Ca6PdBi2, (10-10) film, about 7 Å thick (on the ordered crystal's own axes), with Mg for the outermost Ca by PBEsol → mean distance to the nearest neighbour 3.053 Å, height between the outermost atoms 4.848 Å, distance from a replaced site to the nearest atom of the rest of the film 2.958 Å